Formula & Symmetry & Theory & Remark & Heat of formation [eV atom⁻¹] \\
\hline
WZrSi$_{4}$ & P2 & LAK & doubtful: it includes the strain energy of another functional's geometry & -0.24 \\